Simulation summary

[GGA-PBEsol] Ni in fcc Cu: grain-boundary diffusion, Σ9 (221)[1-10] symmetric tilt (remark: the same calculation in r2SCAN missed its lab check): migration barrier of the Ni_Cu–V_Cu complex in the [1-10] direction = 0.47 eV, migration barrier of the Ni_Cu–V_Cu complex in the [11-4] direction = 0.47 eV, energy barrier for Ni interstitial or interstitialcy migration along [1-10] = 0.40 eV, energy barrier for Ni interstitial or interstitialcy migration along [11-4] = 0.52 eV